- tetragonal Al₂ZrGe(101) [I4/mmm, tetragonal]: PBEsol surface energy σ 1.44 J/m2
- TiMoN2 [Pnma], (011) surface: r²SCAN WF 3.12 eV
- monoclinic ordered Ni₅Sn₀.₅Ge₀.₅O₁₀B₂ [P2₁/m, monoclinic]: r2SCAN+U volume 9.5 Å³ per atom
- Sn3SiO5 [P21]: HSE06 calculated energy band gap 2.32 eV
- SrLaCu4 [Immm]: r²SCAN elastic shear modulus 17 GPa, modulus of elasticity 47 GPa
- Ta4NiB [P4/mcc], (211) surface, no spin: r²SCAN WF 4.48 eV
- cubic Mn₃Si(110) [Fm3̄m, cubic]: RPBE (remark: on (110), next to Mn) dissociative adsorption barrier of gas-phase N₂ (RPBE) 0.75 eV, ETS for N₂ dissociation in RPBE 0.755 eV
- triclinic RuTi₂Pb₂₇O₃₃ [P1, triclinic]: HSE06 calculated energy band gap 2.04 eV